HISS predicts that a cadmium-on-hafnium substitution in monoclinic HfO2 (total magnetic moment 1 μB for q = -1 and 0 μB for q = -2) (remark: one charge is never the lowest (negative U); the host also self-traps holes; such barriers missed their lab check, and real ones can be far lower) has a ΔEb for h⁺ capture (Marcus), initial charge state -2 of 0.02 eV.